* hexagonal close-packed rhenium: PBE+rVV10L (remark: doubtful) average Fermi velocity 5.022 10⁵ m/s
* B2 ruthenium aluminide: r2SCAN (remark: without LO-TO splitting) highest-frequency Γ mode without LO–TO splitting 324 cm⁻¹
* InCl3, sheet: r2SCANh calculated E$_{gap}$ 5.2 eV
* Pt$_{2}$MnGa (Fm$\bar{3}$m): PBE density of states within about 0.2 eV of the Fermi energy 0.511 states/eV per atom, average Fermi velocity 6.145 10⁵ m/s, spin polarization P close to the Fermi level -17.96 %, maximum local spin moment 3.616 μB
* BiSbTe$_{3}$ (Cc): PET-OMAD-S (machine-learned potential) V/N 32 Å3/atom
* CdHg2SeTe2 (P3m1): Stillinger-Weber (force field) elastic constant C$_{44}$ 15.69 GPa, isotropic Poisson ratio (VRH) 0.329, longitudinal wave velocity of the polycrystalline aggregate 3.048 km s⁻¹, polycrystalline shear wave velocity 1.539 km s⁻¹, Debye temperature (elastic) 162.1 K
* Mn2OTe (Pmm2): PBEsol density ρ 6.203 g/cm³, nearest-neighbor distance averaged over all atoms 2.120 Å, lattice parameter a 3.722 Å, cell length b 3.724 Å, cell parameter along the c axis 4.895 Å, average distance from the Te site to its 4 nearest neighbors 2.656 Å
* Al$_{2}$NP (P3m1): LDA density of states within about 0.2 eV of the Fermi energy 0.263 states/eV per atom
* ordered Cd$_{0.25}$Hg$_{0.25}$Mg$_{0.5}$Se (Pmm2): PBE lowest Γ-point phonon frequency excluding acoustic modes (imaginary reported as negative) 28.14 cm⁻¹
* Ta$_{2}$CrC$_{2}$ (R$\bar{3}$m): PBEsol heat of formation -0.3 eV atom⁻¹
* Ba$_{4}$HfSnO$_{8}$ (C2/m): LDA V/N 16 Å3/atom
* YLuSi2O7 (C2), +1.6% biaxial strain in the (001) plane, other dimensions held: PBE (remark: doubtful) harmonic mean of the directional hole effective masses 2.551 m₀
* potassium fluoride (Fm$\bar{3}$m): rSCAN (remark: doubtful) harmonic mean of the directional hole effective masses 2.890 m₀
* ordered Mg$_{0.375}$Cd$_{0.375}$Zn$_{0.25}$O (Pmm2): PBE heat of formation -1.7 eV atom⁻¹
* ordered NaBr$_{0.75}$Cl$_{0.25}$ (Pm$\bar{3}$m), -1% (001) biaxial strain: HSE06@PBE calculated E$_{gap}$ 5.6 eV
* RuRh (C2), +1% (010) biaxial strain: PBE density of states within about 0.2 eV of the Fermi energy 1.012 states/eV per atom